formula; symmetry; case; theory; remark; electron affinity [eV]; observed
cubic perovskite rubidium cadmium trifluoride (100); -; terminated by RbF over CdF2, from the bulk band edges; r2SCAN meta-GGA; -; 2.1; -
ordered Mg0.75Cd0.25Se (110); P-43m, No. 215; terminated by MgCdSe2 over Mg2Se2, from the bulk band edges; HSE06 hybrid DFT; -; 3.8; -
potassium binoxalate (10-2); P21/c, No. 14; terminated by O over C, from the bulk band edges; r2SCAN+rVV10; -; 3.3; -
Zr6O11; Pmm2; (011) surface, ending in O over O, 2 Zr, O, O, O, O, 2 Zr, O, O, O and O, from the bulk band edges; r2SCAN meta-GGA; -; 2.4; -
CrTiTaO6 (100); P42nm, No. 102; terminated by 3 O over CrTiTa, from the bulk band edges; r2SCAN+U; -; 5.3; -
Mg8ZnN6 (11-20); P63/mcm, No. 193; terminated by Mg6N3 over Mg4Zn2N6, from the bulk band edges; r2SCAN meta-GGA; -; 2.5; -
MnW2Se2S4; Pc; (100) surface, ending in S over W, S and S, from the bulk band edges; HSE06 hybrid DFT; -; 4.6; -
ordered BaZr0.75Ti0.25O3 (101); P4/mmm, No. 123; terminated by O (out of ZrO2) over Ba (out of BaO), O (out of TiO2), Ba (out of BaO) and ZrO2, from the bulk band edges; r2SCAN meta-GGA; -; 2.2; -
vanadium pentafluoride (100); Pnma, No. 62; terminated by 2 F (out of VF2) over half a plane of F, half a plane of F, V, V (out of VF2), F, 3 F, 3 F, F, VF2, V and 4 F, from the bulk band edges; r2SCAN+rVV10; -; 7.2; -
ordered Ba0.5Ca0.5O (101); Pnma, No. 62; terminated by Ba over O and Ba, from the bulk band edges; r2SCAN meta-GGA; -; -0.7; -
InAl3P4; P-43m; (100) surface, ending in Al (out of InAl) over 2 P, from the bulk band edges; HSE06 hybrid DFT; -; 4.1; -
Y3VO5(OH)3 (10-1); P21/m, No. 11; terminated by Y over O3H2, from the bulk band edges; HSE06 hybrid DFT; -; 1.1; -
barium hexafluorostannate (14-50); R-3, No. 148; terminated by F (out of BaSnF2) over half a plane of F, half a plane of F, BaSnF (out of BaSnF2) and 2 F, from the bulk band edges; HSE06 hybrid DFT; -; 3.3; -
KTe3O6F (0001); R-3, No. 148; terminated by K over 3 O, from the bulk band edges; HSE06 hybrid DFT; -; 1.1; -
β-zinc pyrovanadate (010); C2/m, No. 12; terminated by Zn over 2 O, from the bulk band edges; r2SCAN meta-GGA; -; 5.1; -
bilayer lanthanum nickelate (201); Cmcm, No. 63; terminated by Ni over La and 2 O, from the bulk band edges; r2SCAN meta-GGA; -; 3.2; -
stannic oxide (110); Pbcn, No. 60; terminated by O over Sn, O and O, from the bulk band edges; HSE06 hybrid DFT; -; 5.7; SnO2 (P42/mnm): electron affinity 4.9 eV
rubidium manganese trichloride (100); Pm-3m, No. 221; terminated by half a plane of RbCl over MnCl2, from the bulk band edges; r2SCAN+U; -; 1.6; -
Cu2HgSiTe2Se2 (111); Fmm2, No. 42; terminated by half a plane of Hg over Se, from the bulk band edges; HSE06 hybrid DFT; -; 4.6; -
yttrium sesquiselenide (010); Fddd, No. 70; terminated by Y2Se3 over Y2Se3, from the bulk band edges; r2SCAN+rVV10; -; 3.9; -
Cd2OSe (102); I-42d, No. 122; terminated by Cd over Cd2O2Se2, from the bulk band edges; HSE06 hybrid DFT; -; 5.3; -
dysprosium aluminate (001); Pnma, No. 62; terminated by 2 O over O, from the bulk band edges; HSE06 hybrid DFT; 4f levels left out; 0.1; -
BaCaCuO3 (001); C2/m, No. 12; terminated by Ba over O, from the bulk band edges; r2SCAN meta-GGA; The ionisation energy lies outside the usual range, so it may be wrong; 0.2; -
Sr3Fe2WO9 (001); C2/m, No. 12; terminated by half a plane of Fe2O2 over O, from the bulk band edges; HSE06 hybrid DFT; -; 3.0; -
Mo2NCl7 (10-1); P-1, No. 2; terminated by half a plane of N over 2 Cl, 2 Cl, MoCl2, Mo, 2 Cl, Mo, MoCl2, 2 Cl, 2 Cl, 2 N, 2 Cl, 2 Cl, MoCl2 and Mo, from the bulk band edges; r2SCAN+U+rVV10; -; 6.3; -
Cs2PdI2Br4 (101); I4/mmm, No. 139; terminated by half a plane of I over Cs, from the bulk band edges; HSE06 hybrid DFT; -; 4.9; -
lanarkite-type dilead molybdate (11-1); -; terminated by Pb over O, from the bulk band edges; HSE06 hybrid DFT; -; 1.7; -
BaCaCrF7 (010); P2/c, No. 13; terminated by half a plane of F over 2 F, from the bulk band edges; HSE06 hybrid DFT; -; 2.6; -
RbVF4·2H2O (10-1); C2/c, No. 15; terminated by H over FHO, from the bulk band edges; HSE06 hybrid DFT; -; 1.9; -
SrTi(PO4)2; C2/m; (101) surface, ending in 2 O over 2 O and P, from the bulk band edges; r2SCAN meta-GGA; -; 4.9; -
vanadium(V) oxyfluoride (010); P21/c, No. 14; terminated by O over F and F, from the bulk band edges; r2SCAN+rVV10; -; 6.4; -
columbite copper niobate (001); -; terminated by O over O and O, from the bulk band edges; r2SCAN meta-GGA; -; 5.4; -